First-principles data

formula & symmetry & case & theory & remark & substitutional energy [eV] \\
\hline
rhombohedral ZrTi2V2N5 & No. 166 & C incorporated on the N sublattice (next to 6 V), 1/20 substitution & r²SCAN & - & 0.98 \\
tetragonal Zr2NbRh & No. 123 & Ir incorporated on the Rh sublattice, 1/8 substitution & r²SCAN & - & -0.24 \\
tetragonal Hf5Co2Au & No. 140 & Cu incorporated on the Au sublattice, 1/4 substitution & MS-PBEl & doubtful: it includes the strain energy of another functional's geometry & 1.27 \\
cubic perovskite SrFeO3 & Pm-3m & In substituting for Fe, 1 in 7 & HSE & - & 1.15 \\
cubic RaSrNiWO6 & No. 216 & N incorporated on the O sublattice, 1/24 substitution & HSE & not the ground state; doubtful: it includes the strain energy of another functional's geometry & 5.58 \\
epsilon-indium(II) selenide & - & Au incorporated on the Se sublattice (site 1 of 2), 1/16 substitution & HSE06+D3(BJ) & doubtful: it includes the strain energy of another functional's geometry & 2.62 \\
orthorhombic CuInSiO4 & No. 74 & Ga incorporated on the Si sublattice, 1/6 substitution & r²SCAN & - & 2.49 \\
tetragonal CdBi2 & No. 98 & Ga incorporated on the Cd sublattice, 1/8 substitution & SOGGA & doubtful: it includes the strain energy of another functional's geometry & 0.05 \\
rhombohedral NaCd4As3 & No. 166 & Mg incorporated on the Cd sublattice (3-fold site), 1/16 substitution & PET-OMAD-S (machine-learned potential) & - & -0.91 \\
cubic Cr3Ir & No. 223 & W incorporated on the Ir sublattice, 1/8 substitution & r2SCAN+rVV10 & - & 0.85 \\
double perovskite Sr2AlTaO6 & Fm-3m & Ag substituting for Al, 1 in 4 & LDA & doubtful: it includes the strain energy of another functional's geometry & 10.32 \\
monoclinic MoSn3S4Te4 & No. 8 & Bi incorporated on the Te sublattice (4-fold site), 1/8 substitution & MACE-MPA-0 (machine-learned potential) & - & 0.38 \\